[rev-vdW-DF2] Ru(EtCp)2 adsorbed on bare Ru(0001), molecular adsorption, coverage 0.99 nm⁻² (remark: at best metastable, as a reacted form is lower in r2SCAN+rVV10): d_min(C_ads-Ru_surf) = 2.35 Å